DFT results

Compound; Symmetry; System; Functional; Result
MgHfAu2; Fm-3m; keeping the MgHfPd2 lattice; WC; "density of states N(E) averaged over approximately E_F ± 0.2 eV 0.462 states/eV per atom; ⟨v_F⟩ 6.774 10⁵ m/s"
Cs2NbF4; I4/mmm; -; WC; density of states N(E) averaged over approximately E_F ± 0.2 eV 0.770 states/eV per atom